Computed values

compound; system; method; remark; binding energy (positive if bound) relative to interstitial H 6.0 Å into the amorphous InGaZnO4 (Fermi level at the VBM of amorphous InGaZnO4) [eV]
V_Ga decorated with H near the a-SiO2/a-InGaZnO4 interface; in the amorphous InGaZnO4, 2.6 Å away from interface 1; hybrid DFT (HSE06); "one site in one model; the defect moves or rebonds away from this site; includes a wider rearrangement of the stack; an unsure charge correction; not checked against measurements"; -0.06